cyclo-CH2CH2CH2CHCHCH_ads at the N/Ti-terminated TiN(100) surface by rev-vdW-DF2 => shortest C-Ti distance (adsorbate C, surface Ti) 2.46 Å, longest carbon-carbon bond length in the adsorbate 1.53 Å